Calculated properties

compound; symmetry; system; theory; remark; result; experimental value
Pd4Ni; I4/mmm; -; MEAM (force field); -; lowest optical phonon at the zone centre (negative if imaginary) 83.43 cm⁻¹; -
SbSe₂; No. 2; -; MS-PBEl; -; computed band gap 0.8 eV; -
Lu4SnGe3O14; R-3m; -; DFT-PBEsol; -; "onset of strong absorption (10 per μm) 4.680 eV; reflectance at 589 nm 14.04 %; refractive index at 589 nm 2.198; extinction coefficient at 589 nm 0.000; refractive index at 193 nm 2.912; extinction coefficient at 193 nm 0.813"; -
ordered Hg₀.₇₅Zn₀.₂₅S₀.₅Se₀.₅; No. 35; Au-for-Zn substitution, sublattice concentration 1/4; DFT-r2SCAN; -; substitution energy 2.4 eV; -
AgCu₃; No. 129; (100) slab, 6.8 Å slab; SG4; doubtful: it includes the strain energy of another functional's geometry; surface energy 1.6 J/m²; -
WCo2Ni; I4/mmm; (100) surface, 5.4 Å film; DFT-PBEsol; -; density of states within about 0.2 eV of the Fermi level 1.633 states/eV per atom; -
NbNiSi2; P4/nmm; (100) surface, 3.5 Å film; TM; -; magnetic moment 0.0 μB per atom; -
orthorhombic perovskite strontium molybdenum trioxide; No. 74; -; DFT (LDA); doubtful: it includes the strain energy of another functional's geometry; formation energy -3.0 eV per atom; SrMoO3 (Pm-3m): formation enthalpy = -306 kcal/mol, or -2.65 eV/atom (298 K)
ClNiO₃Sr₂; -; (100) thin film, t ≈ 8 Å, outermost Ni atoms replaced with V; HSE12; -; electron affinity 2.7 eV; -
HfSbTi; No. 129; Bi-for-Sb substitution, sublattice concentration 1/8; PBEsol+DMFT; -; "largest lasting moment of a d shell in the paramagnet 0.235 μB; largest instantaneous moment of a d shell 1.676 μB"; -
AsMgNi₂O₆; No. 146; neutral interstitial Mg, 40 atoms per supercell; DFT-r2SCAN; -; "density of states within about 0.4 eV of the Fermi level 0.189 states/eV per atom; spin polarisation near the Fermi level 97.60 %; net spin moment of the cell 14 μB; largest spin moment on one atom 1.554 μB"; -
Cr₃Nb₄; No. 191; -; HISS; -; computed band gap 0.0 eV; -
ordered SrNiGe₀.₅Si₀.₅; No. 99; -; DFT (LDA); -; density of states within about 0.4 eV of the Fermi level 0.721 states/eV per atom; -
aluminium monoxycarbide; No. 115; neutral O vacancy, 32 atoms per supercell, pure elements as reference; DFT-PBEsol; -; formation energy 6.1 eV; -
Bi₂CuTi₄; No. 140; (101) slab, 10.9 Å slab; optPBE-vdW; doubtful: it includes the strain energy of another functional's geometry; surface energy 1.4 J/m²; -
CaLa2Pd; Pnma; -; DFT-r2SCAN; -; formation energy -0.4 eV per atom; -
Nb4Ru; C2/m; (100) surface, 12.9 Å film; HSE03+SOC; -; work function 3.4 eV; -
GeHfV; No. 129; (100) slab, 14.6 Å slab; DFT-HSE06; -; density of states within about 0.2 eV of the Fermi level 0.414 states/eV per atom; -
BaMg6Zn4; P-6m2; neutral Zn vacancy (9-fold site), 33-atom cell, from the pure elements; DFT-PBEsol; -; formation energy 0.9 eV; -
N₃Ti₄; No. 139; C-for-N substitution (site 2 of 2), x_C = 6.67%; HSEsol; -; density of states within about 0.4 eV of the Fermi level 0.398 states/eV per atom; -
YCd2BiO6; R3; W substituting for Bi, 1 in 4; DFT-PBEsol; -; "computed widest gap near the Fermi level 1.074 eV; computed gap between filled and empty levels 0.000 eV"; -
BrHNa₂O; No. 11; -; GW (G0W0 from HSE06); -; "computed widest gap near the Fermi level 6.701 eV; computed gap between filled and empty levels 6.701 eV"; -
iron digermanide; No. 140; Al-for-Fe substitution, sublattice concentration 1/8; HISS; -; "density of states within about 0.4 eV of the Fermi level 0.271 states/eV per atom; spin polarisation near the Fermi level 16.61 %; net spin moment of the cell 15.16 μB; largest spin moment on one atom 3.109 μB"; -
ordered Ga₀.₅Al₀.₅Sb; No. 8; -; DFT-PBEsol; -; electron effective mass 0.03 electron masses; -
NiAs-type aluminum monophosphide; -; Au-for-Al substitution, sublattice concentration 1/18; mBEEF; -; density of states within about 0.4 eV of the Fermi level 0.180 states/eV per atom; -
Br₃InSn; No. 161; Mn-for-In substitution, sublattice concentration 1/6; DFT (LDA); doubtful: the moment doesn't fit the electron count, so bands are partly filled on this k-mesh; "net spin moment of the cell 4.633 μB; largest spin moment on one atom 4.420 μB"; -
ordered Sn₀.₁₂₅Si₀.₈₇₅; No. 11; In-for-Sn substitution, sublattice concentration 1/8; HISS; -; density of states within about 0.4 eV of the Fermi level 0.119 states/eV per atom; -
magnesium germanium diphosphide; No. 122; Mo-for-Ge substitution, sublattice concentration 1/10; DFT-r2SCAN; -; substitution energy 1.1 eV; -
PbPt₅Si; No. 123; -; AM05; -; density of states within about 0.4 eV of the Fermi level 0.233 states/eV per atom; -
Co3Ni2Ag3; Cmmm; -; EAM (force field); -; "shear modulus (Hill average) 42.86 GPa; Young's modulus (Hill average) 116.9 GPa; highest zone-centre vibration of the computed cell 243.9 cm⁻¹; Poisson's ratio (Hill average) 0.364; longitudinal speed of sound in a polycrystal 4.618 km/s; transverse speed of sound in a polycrystal 2.137 km/s"; -
Au₄SbSn₃; No. 25; -; DFT-HSE06; -; volume 22 Å³ per atom; -
Co₃FeSi₄Y₂; No. 115; Rh-for-Co substitution (site 2 of 3), sublattice concentration 1/12; DFT-r2SCAN; -; substitution energy -1.0 eV; -